r²SCAN run on amorphous In-Ga-Zn oxide (In:Ga:Zn = 3:2:1), Ga atom (bonded to 5 O; to 4 O without the defect; 2.67 Å from the defect) at an O vacancy (charge +2; the missing O was bonded to 1 In, 2 Ga and 1 Zn; nearest metals In at 2.3 Å, Zn at 2.4 Å, Ga at 2.6 Å, Ga at 2.7 Å and Ga at 3.1 Å) (remark: not checked against measurements; a learned potential made the glass; without the cell's charged background, about 0.2 eV higher per unit of positive charge; with the core hole its sign may differ) finished: initial-state Ga 1s binding energy relative to the average for gallium in the defect-free film = 0.41 eV, initial-state contribution to the Ga 1s binding energy shift, referenced to the same atom with no defect present = -0.10 eV
r²SCAN run on amorphous InGaZnO_x (In/Ga/Zn molar ratio 1/3/2), Ga atom (bonded to 4 O; 1.89 Å from the defect) at an O vacancy (charge +2; the missing O was bonded to 1 In, 1 Ga and 2 Zn; nearest metals Ga at 1.9 Å, Zn at 2.3 Å, Zn at 2.3 Å, In at 2.8 Å and Zn at 3.4 Å) (remark: not checked against measurements; a learned potential made the glass; without the cell's charged background, about 0.2 eV higher per unit of positive charge; with the core hole its sign may differ) finished: initial-state Ga 1s binding energy relative to the average for gallium in the defect-free film = 0.73 eV, initial-state contribution to the Ga 1s binding energy shift, referenced to the same atom with no defect present = 0.15 eV
r²SCAN run on amorphous indium gallium oxide with an atomic In:Ga ratio of 1:5, Ga atom (bonded to 5 O; to 4 O without the defect; 3.73 Å from the defect) at interstitial H (charge +1; as a hydroxyl; nearest metals Ga at 2.3 Å, Ga at 2.6 Å, Ga at 2.8 Å, Ga at 2.8 Å and Ga at 2.8 Å) (remark: not checked against measurements; a learned potential made the glass; without the cell's charged background, about 0.2 eV higher per unit of positive charge; with the core hole its sign may differ) finished: initial-state Ga 1s binding energy relative to the average for gallium in the defect-free film = 0.39 eV, initial-state contribution to the Ga 1s binding energy shift, referenced to the same atom with no defect present = -0.13 eV
r²SCAN run on amorphous Ga-Zn oxide (Ga:Zn = 1:1), Ga atom (bonded to 4 O; 3.78 Å from the defect) at an O vacancy with one H 2.2 Å away (charge -1; as H on metal; the missing O was bonded to 2 Ga and 2 Zn; the metals nearest to the vacant site are Ga at 1.4 Å, Ga at 1.6 Å, Zn at 2.1 Å, Zn at 2.6 Å and Zn at 2.7 Å) (remark: not checked against measurements; a learned potential made the glass; metals trap two of the electrons; without the cell's charged background, about 0.2 eV higher per unit of positive charge; with the core hole its sign may differ) finished: initial-state Ga 1s binding energy relative to the average for gallium in the defect-free film = -0.34 eV, initial-state contribution to the Ga 1s binding energy shift, referenced to the same atom with no defect present = -0.02 eV
r²SCAN run on amorphous InGaZnO_x (In/Ga/Zn molar ratio 1/4/1), Ga atom (bonded to 5 O; 3.53 Å from the defect) at an O vacancy holding one H (charge -1; as H on metal; the missing O was bonded to 3 Ga and 1 Zn; nearest metals Ga at 1.5 Å, Ga at 1.8 Å, Zn at 2.2 Å, Ga at 2.4 Å and Zn at 3.4 Å) (remark: not checked against measurements; a learned potential made the glass; it may ionize in a larger cell; metals trap two of the electrons, and in HSE06 such forms are almost never as stable as charge +1; without the cell's charged background, about 0.2 eV higher per unit of positive charge; with the core hole its sign may differ) finished: initial-state Ga 1s binding energy relative to the average for gallium in the defect-free film = -0.07 eV, initial-state contribution to the Ga 1s binding energy shift, referenced to the same atom with no defect present = -0.10 eV
r²SCAN run on Ga2O3 (amorphous), Ga atom (bonded to 6 O; 2.61 Å from the defect) at interstitial H (charge -1; as a hydroxyl; nearest metals Ga at 2.4 Å, Ga at 2.6 Å, Ga at 2.8 Å, Ga at 2.8 Å and Ga at 2.9 Å) (remark: not checked against measurements; a learned potential made the glass; metals trap two of the electrons; without the cell's charged background, about 0.2 eV higher per unit of positive charge; with the core hole its sign may differ) finished: initial-state Ga 1s binding energy relative to the average for gallium in the defect-free film = -0.32 eV, initial-state contribution to the Ga 1s binding energy shift, referenced to the same atom with no defect present = 0.18 eV
r²SCAN run on amorphous gallium zinc oxide with an atomic Ga:Zn ratio of 5:1, Ga atom (bonded to 4 O; 3.61 Å from the defect) at interstitial H (charge -1; as H on metal; nearest metals Zn at 1.6 Å, Ga at 1.7 Å, Ga at 3.0 Å, Ga at 3.1 Å and Ga at 3.6 Å) (remark: not checked against measurements; a learned potential made the glass; usually not the lowest form at this charge; without the cell's charged background, about 0.2 eV higher per unit of positive charge; with the core hole its sign may differ) finished: initial-state Ga 1s binding energy relative to the average for gallium in the defect-free film = -0.16 eV, initial-state contribution to the Ga 1s binding energy shift, referenced to the same atom with no defect present = 0.05 eV
r²SCAN run on amorphous gallium zinc oxide with an atomic Ga:Zn ratio of 2:1, Ga atom (bonded to 4 O; 3.88 Å from the defect) at an O vacancy holding two H (charge +2; as one H on metal and a hydroxyl; the missing O was bonded to 2 Ga and 1 Zn; nearest metals Zn at 1.7 Å, Ga at 1.8 Å, Ga at 3.1 Å, Ga at 3.3 Å and Ga at 3.3 Å) (remark: not checked against measurements; a learned potential made the glass; includes a lasting rearrangement of the glass; without the cell's charged background, about 0.2 eV higher per unit of positive charge; with the core hole its sign may differ) finished: initial-state Ga 1s binding energy relative to the average for gallium in the defect-free film = 0.34 eV, initial-state contribution to the Ga 1s binding energy shift, referenced to the same atom with no defect present = 0.40 eV
r²SCAN run on amorphous InGaZnO_x (In/Ga/Zn molar ratio 2/3/1), Ga atom (bonded to 4 O; to 5 O without the defect; 2.36 Å from the defect) at an O vacancy (charge 0; the missing O was bonded to 2 In and 2 Ga; nearest metals In at 1.9 Å, Ga at 1.9 Å, Ga at 2.4 Å, In at 2.4 Å and In at 3.6 Å) (remark: not checked against measurements; a learned potential made the glass; with the core hole its sign may differ) finished: initial-state Ga 1s binding energy relative to the average for gallium in the defect-free film = 0.25 eV, initial-state contribution to the Ga 1s binding energy shift, referenced to the same atom with no defect present = -0.15 eV
r²SCAN run on amorphous indium gallium oxide with an atomic In:Ga ratio of 1:2, Ga atom (bonded to 4 O; 2.77 Å from the defect) at interstitial H (charge -1; as H on metal; nearest metals Ga at 1.5 Å, Ga at 2.8 Å, Ga at 3.0 Å, Ga at 3.3 Å and In at 3.4 Å) (remark: not checked against measurements; a learned potential made the glass; usually not the lowest form at this charge; without the cell's charged background, about 0.2 eV higher per unit of positive charge; with the core hole its sign may differ) finished: initial-state Ga 1s binding energy relative to the average for gallium in the defect-free film = -0.06 eV, initial-state contribution to the Ga 1s binding energy shift, referenced to the same atom with no defect present = 0.14 eV
r²SCAN run on amorphous indium gallium oxide with an atomic In:Ga ratio of 2:1, Ga atom (bonded to 4 O; 3.02 Å from the defect) at interstitial H (charge -1; as H on metal; nearest metals In at 1.8 Å, In at 1.8 Å, Ga at 3.0 Å, Ga at 3.1 Å and In at 3.3 Å) (remark: not checked against measurements; a learned potential made the glass; usually not the lowest form at this charge; without the cell's charged background, about 0.2 eV higher per unit of positive charge; with the core hole its sign may differ) finished: initial-state Ga 1s binding energy relative to the average for gallium in the defect-free film = -0.22 eV, initial-state contribution to the Ga 1s binding energy shift, referenced to the same atom with no defect present = -0.13 eV
r²SCAN run on amorphous indium gallium oxide with an atomic In:Ga ratio of 1:1, Ga atom (neighbours O at 1.84, 1.88 and 1.92 Å; H at 1.55 Å; nearest metal In at 3.02 Å; 1.55 Å from the defect) at interstitial H (charge -1; as H on metal; nearest metals Ga at 1.5 Å, In at 2.3 Å, Ga at 3.2 Å, In at 3.3 Å and Ga at 3.3 Å) (remark: not checked against measurements; a learned potential made the glass; usually not the lowest form at this charge; without the cell's charged background, about 0.2 eV higher per unit of positive charge; with the core hole its sign may differ) finished: initial-state Ga 1s binding energy relative to the average for gallium in the defect-free film = 0.11 eV, initial-state contribution to the Ga 1s binding energy shift, referenced to the same atom with no defect present = -0.02 eV
r²SCAN run on amorphous InGaZnO_x (In/Ga/Zn molar ratio 1/2/1), Ga atom (bonded to 4 O; 3.11 Å from the defect) at interstitial H (charge -1; as a hydroxyl; nearest metals Zn at 2.3 Å, Zn at 2.4 Å, Ga at 2.6 Å, Zn at 2.8 Å and Ga at 3.1 Å) (remark: not checked against measurements; a learned potential made the glass; metals trap two of the electrons, and in HSE06 such forms are almost never as stable as charge +1; without the cell's charged background, about 0.2 eV higher per unit of positive charge; with the core hole its sign may differ) finished: initial-state Ga 1s binding energy relative to the average for gallium in the defect-free film = -0.27 eV, initial-state contribution to the Ga 1s binding energy shift, referenced to the same atom with no defect present = -0.06 eV